First-principles data

Q: What does DFT (r2SCAN) give for Li$_2$Mn$_2$As$_2$H in I4/mmm?
A: The colour CIELAB (L*) is 61, the colour CIELAB (a*) is 7, the colour CIELAB (b*) is -1 and the colour CIELAB (C*) is 7.

Q: What does DFT (r2SCAN) give for intermetallic ScFe$_6$Sn$_6$ in P6/mmm?
A: The colour CIELAB (L*) is 77, the colour CIELAB (a*) is 2, the colour CIELAB (b*) is 2 and the colour CIELAB (C*) is 3.

Q: What does DFT (r2SCAN) give for ScMg14In in P4/mmm?
A: The colour CIELAB (L*) is 93, the colour CIELAB (a*) is 1, the colour CIELAB (b*) is 0.00 and the colour CIELAB (C*) is 1.

Q: What does DFT (r2SCAN) give for intermetallic MgPd$_4$Ga$_3$ in R3?
A: The colour CIELAB (L*) is 79, the colour CIELAB (a*) is 1, the colour CIELAB (b*) is 2 and the colour CIELAB (C*) is 2.

Q: What does DFT (r2SCAN) give for the strontium silver fluoride SrAgF$_6$ in R$\bar{3}$m?
A: The colour CIELAB (L*) is 51, the colour CIELAB (a*) is -2, the colour CIELAB (b*) is -16 and the colour CIELAB (C*) is 16.

Q: What does DFT (r2SCAN) give for the lanthanum palladium nitride La$_2$PdN in Cmcm?
A: The colour CIELAB (L*) is 69, the colour CIELAB (a*) is 8, the colour CIELAB (b*) is 8 and the colour CIELAB (C*) is 12.

Q: What does DFT (r2SCAN) give for the scandium platinum silicide ScPt$_7$Si$_2$ in I4/mmm?
A: The colour CIELAB (L*) is 79, the colour CIELAB (a*) is 0.00, the colour CIELAB (b*) is -1 and the colour CIELAB (C*) is 2.

Task: estimate the DFT (r2SCAN) result for intermetallic CaLaIrGa in Amm2.
Answer: colour CIELAB (L*) 78, colour CIELAB (a*) 2, colour CIELAB (b*) 2 and colour CIELAB (C*) 3

Q: What does DFT (r2SCAN) give for intermetallic Ni$_2$Ru$_2$Rh in C2/m?
A: The colour CIELAB (L*) is 90, the colour CIELAB (a*) is 0.00, the colour CIELAB (b*) is 2 and the colour CIELAB (C*) is 2.

Task: estimate the DFT (r2SCAN) result for Ti5Rh4Zn in P4/mmm.
Answer: colour CIELAB (L*) 71, colour CIELAB (a*) 6, colour CIELAB (b*) -1 and colour CIELAB (C*) 6

Task: estimate the DFT (r2SCAN) result for intermetallic TiRhIr in P6$_3$/mmc.
Answer: colour CIELAB (L*) 82, colour CIELAB (a*) 1, colour CIELAB (b*) -1 and colour CIELAB (C*) 1

Task: estimate the DFT (r2SCAN) result for the erbium zirconium antimonide ErZrSb in I4/mmm.
Answer: colour CIELAB (L*) 71, colour CIELAB (a*) 0.00, colour CIELAB (b*) 0.00 and colour CIELAB (C*) 0.00